We ran r2SCAN on the Hf-Au-Zn compound HfAu5Zn4 [P4/mmm] and found that its cell volume per atom is 16.3 Å³ per atom. We ran r2SCAN on the (001) surface of Sr2Pb [Pnma] (10.1 Å film) and found that its calculated E_g is 0.21 eV. When the Nb-Co-Pt-Al compound NbCoPtAl [F222] is calculated with LDA, the calculated E_g is 0.00 eV. We ran MS-B86bl on Pt2GeSn [Pmmn] and found that its calculated E_g is 0.00 eV. When MgHgZn2Te3Se [P1] is calculated with r2SCAN, the calculated E_g is 1.25 eV. We ran rev-vdW-DF2 on the Re_V defect in D022 vanadium trialuminide (1 out of 9) and found that its near-Fermi-level density of states (DOS, window half-width ≈ 0.4 eV) is 0.375 states/eV per atom. We ran PBEsol on the Sr-Mg-Al-In compound SrMg6AlIn [P4mm] and found that its longitudinal wave velocity of the polycrystalline aggregate is 4.865 km s⁻¹, its polycrystalline shear wave velocity is 2.714 km s⁻¹ and its θ_D^el is 309.2 K. We ran PET-MAD-S 1.6 (machine-learned potential) on a neutral Ga-on-Ca antisite in Ca2Cu3InGa4 [P-4m2] (30-atom cell, from the pure elements) and found that its formation energy E_f is 2.27 eV. We ran r2SCAN on Mn substituting for Fe in D019 Fe3Ga [P63/mmc] (1 in 18) (remark: doubtful: the cells may differ in a second way, such as a distortion that only some of them made, so their differences needn't come from the stated change) and found that its near-Fermi-level density of states (DOS, window half-width ≈ 0.4 eV) is 0.583 states/eV per atom, its spin polarization near the Fermi level is -39.91 % and its total spin moment m_s of the cell is 46.25 μB. When the neutral Vac_Si defect in titanium monosilicide (TiSi) [Cmcm] (24-atom cell, Ti-rich growth conditions) is calculated with BEEF-vdW (remark: doubtful: it includes the strain energy of another functional's geometry), the formation energy E_f is 1.17 eV. When the (001) face of Mo-Rh compound MoRh2 [Pnma] (d_slab = 8.2 Å) is calculated with PBEsol, the near-Fermi-level density of states (DOS, window half-width ≈ 0.2 eV) is 0.796 states/eV per atom. We ran PBEsol on the neutral H_i defect in Ba-Mg-In compound Ba5Mg4In4 [P-1] (supercell size: 26 atoms) and found that its near-Fermi-level density of states (DOS, window half-width ≈ 0.4 eV) is 0.781 states/eV per atom. When the As_S defect (site 2 of 3) in AlPS3Se [P1] (1 out of 18) is calculated with r²SCAN+D3(BJ)-ATM (remark: doubtful: it includes the strain energy of another functional's geometry), the substitutional energy is 2.06 eV. We ran HSE06 on a (001)-oriented slab of Mg-Pd-Ga compound Mg2Pd2Ga3 (~12 Å thick, indexed on the ordered crystal's axes, outermost Ga replaced by Al) and found that its work function is 3.79 eV. We ran PBEsol on MgSnF6 [R-3] and found that its E_f is -2.91 eV/atom. When the Sc-Zr-Rh-Zn compound ScZr2Rh4Zn [R-3m] is calculated with r²SCAN+rVV10+SOC, the near-Fermi-level density of states (DOS, window half-width ≈ 0.4 eV) is 0.535 states/eV per atom. We ran PET-MAD-S 1.6 (machine-learned potential) on Ru substituting for Rh in Nb2Mn3Rh [P63/mmc] (1 in 6) and found that its substitutional energy is 0.09 eV. We ran BEEF-vdW on the (100) face of molybdenum cobalt nickel silicide Mo3CoNi2Si3 [Imm2] (d_slab = 7.4 Å) and found that its near-Fermi-level density of states (DOS, window half-width ≈ 0.2 eV) is 0.851 states/eV per atom. When the Ti-Cu-Ag compound Ti4CuAg5 [Amm2] is calculated with HSE06, the E_f is 0.10 eV/atom. We ran SCAN+rVV10 on the Ba-Zn-In compound Ba2Zn6In [P-3m1] and found that its near-Fermi-level density of states (DOS, window half-width ≈ 0.4 eV) is 0.485 states/eV per atom. When the palladium telluride Pd5Te [Cmmm] is calculated with PBEsol, the lowest zone-center optical phonon frequency (negative if imaginary) is 68.03 1/cm. We ran r²SCAN+rVV10+SOC on the neutral Vac_Ge defect in Y2Ge2Bi [P4/mbm] (supercell size: 30 atoms, reference: pure elements) and found that its formation energy E_f is 0.66 eV. We ran r²SCAN+D3(BJ)-ATM on the neutral Sn_i defect in Sn2Si4C5Ge [P2] (supercell size: 48 atoms, reference: pure elements) and found that its formation energy E_f is 6.08 eV. We ran GW (G₀W₀@HSE06) on Ga3AlPN2As [Pm] and found that its calculated E_g is 1.06 eV. When the Re-Au-Ga compound ReAuGa2 [Pmma] is calculated with MACE-MPA-0 (machine-learned potential) (remark: doubtful: it relaxed to a cell whose proportions differ from the given one's by over 8%), the cell volume per atom is 16.2 Å³ per atom. When Cs substituting for Ba in BaAgBi [P63/mmc] (1 in 8) is calculated with WC, the substitutional energy is 1.78 eV. When TiPtS3Se [Cm] is calculated with MACE-MPA-0+D3(BJ) (machine-learned potential), the cell volume per atom is 19.3 Å³ per atom. We ran HSE06 on the (110) face of Ta-Mo-Mn compound Ta2MoMn [P4/mmm] (d_slab = 6.6 Å) and found that its net magnetization is 0.62 μ_B/atom. When the neutral Al_As defect (next to 2 Al and 2 In) in In4AlP2As3 [P1] (supercell size: 30 atoms) is calculated with LDA, the calculated HOMO-LUMO gap is 0.000 eV. We ran HSE06 on the neutral Te_Br defect in a sheet of RhTeBr (supercell size: 36 atoms, reference: pure elements) (remark: doubtful: it includes the strain energy of another functional's geometry) and found that its formation energy E_f is 1.28 eV. We ran r2SCAN on the P_Cu defect in chalcopyrite copper aluminum selenide (1 out of 10) and found that its substitutional energy is 3.05 eV. When a sheet of BiSF [P3m1] (1 layer) is calculated with HSE12 (remark: doubtful), the ionization energy is 7.84 eV.